According to r²SCAN, CaCu2ThS4 (calcium copper thorium sulfide) (P-3m1) has a ρ_calc of 5.10 g/cm³ and a cohesive energy of 4.89 eV per atom.
At the r²SCAN+rVV10 level, InAlS3 (indium aluminum sulfide) (Cmc21) shows a ρ_calc of 3.55 g/cm³, a formation energy with respect to competing phases of 3 meV atom⁻¹ and a cohesive energy of 4.14 eV per atom.
At the r²SCAN level, Cr3Pt intermetallic (Pm-3n) shows a max. atomic moment of 2.64 Bohr magnetons, a saturation magnetization of 0.00 T, a modulus of the electron spin polarization P(EF) of 0.0 % and a FM stabilisation energy against the most favourable competing order of -394 meV per magnetic atom.
At the r²SCAN+rVV10 level, ThReAl intermetallic (Imm2) shows an average volume per atom of 19.8 Å3/atom.
At the HSE06 with spin-orbit coupling level, PbSnI2 (lead tin iodide) (R-3m) shows an Eg (HSE06+SOC) of 0.35 eV and a topological bandgap Eg,topo (HSE06) of 0.35 eV.
According to r²SCAN, ordered KSnSb0.5As0.5 (Pmc21) has a magnetization M of 0.00 μB/atom.
At the HSE06 with spin-orbit coupling level, Ag2PbO2 (silver lead oxide) (C2/c) shows a HSE06 VBM valley splitting of 0.000 meV.
At the r²SCAN+rVV10 level, GaHfS4Cl (Pmmn) (remark: or more) shows a largest principal value of the conduction-band effective mass tensor of 50 m₀ and a hole effective mass in the heaviest direction of 50 m₀.
At the phonons at Γ and the response to a field (r²SCAN) level, ZnAl2Se4 (zinc aluminum selenide) (I-4) (temperature: 300, bands: hse06, carriers: holes, doping: 19) shows a DC dielectric constant specified in the AMSET settings of 8.3 and an effective polar phonon energy of 35 meV.
According to r²SCAN, Lu3Ir2Ge3 (lutetium iridium germanide) (Cmcm) has a mean imaginary relative permittivity ε″ due to interband transitions in the 800–2500 nm range of 27.3, a volume-normalized absorption cross-section of a small spherical particle in water, averaged over λ = 700–1350 nm of 6.3 μm² per μm³ and a volume-normalized absorption cross-section of a small spherical particle in water, averaged over λ = 400–700 nm of 14.5 μm² per μm³.
According to r²SCAN+rVV10, CaSiO2(OH)2 (Fdd2) has a formation energy of -2.48 eV per atom.
At the r²SCAN+rVV10 level, NaAl6Ge (sodium aluminum germanide) (Cmcm) (wavelength: 633, thickness: 10) shows a chroma √(a*² + b*²) of 6, a flat-surface absorptance averaged over the solar spectrum of 22 %, a visible light transmission (VLT) at 10 nm film thickness of 8 %, a width of the hyperbolic energy window of 0.81 eV and an absolute reflectance anisotropy between polarizations at 633 nm of 10 points.